Computed values

At the PET-OMat-S (machine-learned potential) level, HfZr (P-6m2) (-1.5% equibiaxial strain in (0001)) (remark: without LO-TO splitting) shows a highest Γ-point phonon frequency of 115 cm⁻¹.